- PtGe2 (Pnnm): PBEsol (remark: without LO-TO splitting) maximum zone-center phonon frequency (no LO-TO splitting) 255 cm-1
- Ag2InGaSSe3 (P1): HSE06 formation enthalpy -0.57 eV atom⁻¹
- Ti3Mo3Au2 (R32, no. 155): HSE06 calculated band-gap energy 0.00 eV
- HfW2TiO8 (Imm2): PBEsol softest optical mode frequency at q = 0 (negative if unstable) 83.93 cm-1
- LaCuO2 (Pmma, no. 51): PBEsol calculated Eg (direct) 0.613 eV
- chalcopyrite ZGP: PET-OMAD-S (machine-learned potential) formation enthalpy -0.21 eV atom⁻¹; vs lab value: formation enthalpy = -96.7 kJ/mol, or -0.251 eV/atom
- MgGeAs2O8 (C2/m, no. 12): PBEsol formation enthalpy -1.62 eV atom⁻¹
- In2Al5As4Sb3 (R3m, no. 160), lattice fixed to that of Ga2Al5As4Sb3: HSE06 calculated band-gap energy 0.55 eV